Calculated properties

1. AlAs (space group F-43m) doped with 3.4×10²⁰ cm⁻³ Si occupying 1.56% of the As sublattice, regular array of uncharged dopant atoms, r2SCAN-optimized cell of the undoped host, site point group -43m: DFT (r2SCAN) (remark: not checked against measurements) mean nearest-neighbor distance of Si 2.424 Å, displacement of Si from the lattice site 0.00 Å, mean nearest-neighbor distance of the replaced atom in the undoped host 2.459 Å
2. Si_Ti-doped cubic SrTiO3 (Pm-3m) at 3.7% Ti-site occupancy (6.2×10^20 cm^-3), periodic array of neutral dopants, at the undoped r2SCAN lattice, site symmetry m-3m: DFT (r2SCAN) (remark: not checked against measurements) mean nearest-neighbor distance of Si 1.840 Å, displacement of Si from the lattice site 0.00 Å, mean nearest-neighbor distance of the replaced atom in the undoped host 1.953 Å